Simulation summary

[r²SCAN] zinc oxide (space group P63mc), IDB*-type inversion domain boundary on the (10-10) plane, 10×10²⁰ e⁻/cm³ in the conduction band (remark: not checked against measurements): planar fault energy = 173 mJ/m²
[r²SCAN] InSb (space group F-43m), coherent twin boundary on (111), a rotation twin, under 3% tensile strain along the plane's normal, counting the work against that constant stress (remark: not checked against measurements): planar fault energy = 13.8 mJ/m²
[r²SCAN] (111) intrinsic stacking fault in a zinc-blende In0.25Al0.75P random alloy, no solute enrichment or depletion (remark: this method missed its lab check): planar fault energy = 20.5 mJ/m²
[HSE06 on r²SCAN geometries] indium arsenide (space group F-43m), CTB on (111), rotational twin, ε_zz = +3% (z normal to the twin plane), with the work term at that fixed stress included (remark: not checked against measurements): planar fault energy = 10.8 mJ/m²
[PBEsol on r²SCAN geometries] indium phosphide (space group F-43m), CTB on (111), rotation twin, with 2×10²⁰ mobile holes per cubic centimetre (remark: not checked against measurements): planar fault energy = 9.1 mJ/m²
[LDA on r²SCAN geometries] zinc telluride (space group F-43m), (111) intrinsic stacking fault, p = 2×10²⁰ cm⁻³ (remark: not checked against measurements): planar fault energy = 24.2 mJ/m²
[PBEsol on r²SCAN geometries] boron phosphide (space group F-43m), CTB on (111), rotational twin (remark: not checked against measurements): planar fault energy = -1.1 mJ/m²
[PBEsol on r²SCAN geometries] Cu3Pt (space group Pm-3m), (111) APB, fault vector 1/2[1-10] (remark: the same calculation in r2SCAN missed its lab check): planar fault energy = 54.9 mJ/m²